Calculated properties

crystal	space group	functional	net magnetization [μ_B/atom]
orthorhombic Li2FeScO4	Imma	r²SCAN+U	0.0
RbKPaO4	I4mm	r2SCAN	0.1
monoclinic AgPdTi2F11	C2/m	r2SCAN	0.0
monoclinic KAcCuO3	C2/m	r²SCAN+U	0.0